Simulation summary

NH2 on the fully Ge–H terminated Ge(110) surface, coverage 0.74 per nm², intact by r2SCAN+rVV10 (remark: not checked against measurements; at best metastable, as a reacted form is lower in r2SCAN+rVV10; a bond of the surface opens) => adsorption energy E_ads (negative = exothermic) -0.99 eV
atomic I adsorbed on Ru(0001) precovered with 0.6 cymene per nm², 1.59 nm² cell, cymene: p-cymene by optB88-vdW//rev-vdW-DF2 (remark: the same calculation in rev-vdW-DF2 missed its lab check on clean surfaces) => E_ads (negative if bound) -3.51 eV
Cl2/monolayer WS2, freestanding, coverage 0.72 per nm², intact by ωB97M-V//r2SCAN+rVV10 (remark: not checked against measurements) => adsorption energy E_ads (negative = exothermic) -0.16 eV
Ti(OiPr)4 adsorbed on bare wurtzite ZnO(10-10), coverage 0.54 per nm², intact by HSE06-D3//r2SCAN+rVV10 (remark: not checked against measurements) => adsorption energy E_ads (negative = exothermic) -3.71 eV
chd adsorbed on Rh(111) precovered with 6.0 Cl per nm², 1.01 nm² cell, chd: 1,3-cyclohexadiene by RPBE//rev-vdW-DF2 (remark: the same calculation in rev-vdW-DF2 missed its lab check on clean surfaces) => E_ads (negative if bound) 0.89 eV, change in E_ads with respect to the pristine surface (positive = less strongly bound) 1.59 eV
NiCp(NO) adsorbed on Al/Ni-terminated NiAl(110) precovered with 4.3 C2H5 per nm², 0.94 nm² cell by rev-vdW-DF2 (remark: this method missed its lab check on clean surfaces; the layer rearranges into a higher form than its reference, and a lower one may exist) => E_ads (negative if bound) -1.67 eV, change in E_ads with respect to the pristine surface (positive = less strongly bound) 0.43 eV
iPrOH adsorbed on chlorinated rutile TiO2(110), with 2.6 terminal Cl and 2.6 bridging Cl per nm², coverage 0.87 per nm², intact by rev-vdW-DF2//r2SCAN+rVV10 (remark: not checked against measurements; depends on the slab's thickness) => adsorption energy E_ads (negative = exothermic) -1.41 eV
pyridine adsorbed on AlN(10-10), with one F on each top Al and one H on each top N, coverage 1.08 per nm², intact by RPBE-D3//r2SCAN+rVV10 (remark: not checked against measurements) => adsorption energy E_ads (negative = exothermic) -0.64 eV
CH3 on the fully Si–H terminated Si(111) surface, coverage 0.87 per nm², intact by HSE06-D3//r2SCAN+rVV10 (remark: not checked against measurements; at best metastable, as a reacted form is lower in r2SCAN+rVV10; a bond of the surface opens) => adsorption energy E_ads (negative = exothermic) -0.62 eV
OH adsorbed on Co(0001), with a full layer of H in fcc hollows, coverage 1.19 per nm², intact by RPBE (remark: not checked against measurements; at best metastable, as a reacted form is lower in r2SCAN+rVV10; a bond of the surface opens) => adsorption energy E_ads (negative = exothermic) -1.55 eV
Mo(CO)6 adsorbed at the bare (0001) face of β-Si3N4, coverage 0.67 per nm², intact by HSE06-D3//r2SCAN+rVV10 (remark: not checked against measurements; the surface is metastable, as it has a lower form; at best metastable, as a reacted form is lower in r2SCAN+rVV10) => adsorption energy E_ads (negative = exothermic) -5.53 eV
Sn(NMe2)4 adsorbed on a free monolayer of h-BN, coverage 0.74 per nm², intact by r2SCAN+rVV10 (remark: not checked against measurements) => adsorption energy E_ads (negative = exothermic) -0.65 eV